DFT results

When ordered ZrTe0.5S0.5 (Pmc2_1, #26) is calculated with DFT-LDA, the average DOS within approximately ±0.4 eV of the Fermi level is 0.501 states/eV per atom.
When RuPt (Pmma, #51) (on the lattice of FePt) is calculated with r²SCAN, the average DOS within approximately ±0.4 eV of the Fermi level is 1.357 states/eV per atom and the max. Γ phonon freq. (computed cell) is 240.4 1/cm.